Calculated properties

Calculations on holes in BaPtS2 (space group Cmcm) with HSE06 + SOC yield a maximum PF/τ at 300 K of 22 ×10¹⁰ W/(m K² s), a maximum PF/τ at 600 K of 39 ×10¹⁰ W/(m K² s) and a maximum PF/τ at 900 K of 49 ×10¹⁰ W/(m K² s).
With HSE06 + SOC, we obtain for n-type conduction in CsK2ScP2O8 (space group P-3m1, no. 164) a maximum PF/τ at 300 K of 4.6 ×10¹⁰ W/(m K² s), a maximum PF/τ at 600 K of 14 ×10¹⁰ W/(m K² s) and a maximum PF/τ at 900 K of 26 ×10¹⁰ W/(m K² s).
Calculations on n-type conduction in ZnCdMg2Se4 (space group I-42m, no. 121) with r2SCAN + SOC yield a maximum PF/τ at 300 K of 1.7 ×10¹⁰ W/(m K² s), a maximum PF/τ at 600 K of 4.6 ×10¹⁰ W/(m K² s) and a maximum PF/τ at 900 K of 8.2 ×10¹⁰ W/(m K² s).
Calculations on valence-band holes in Al12CaSi4O27 (space group P-3, no. 147) with HSE06 + SOC (remark: The holes are so heavy that they may hop rather than move in bands, which the calculation assumes) yield a maximum PF/τ at 300 K of 10 ×10¹⁰ W/(m K² s), a maximum PF/τ at 600 K of 12 ×10¹⁰ W/(m K² s) and a maximum PF/τ at 900 K of 13 ×10¹⁰ W/(m K² s).